Task: estimate the PBEsol result for LiAgNiTe2 (C2/m).
Answer: mean distance from the Ni site to its 6 nearest neighbours 2.639 Å

Q: What does LDA give for Mg4CdNiO6 (P2/m, no. 10)?
A: The mean distance from the Ni site to its 6 nearest neighbours is 2.137 Å.